orthorhombic IrV (-1.5% uniaxial deformation along [100], cell otherwise fixed) was studied in PBEsol, where its calculated E_gap equals 0.00 eV.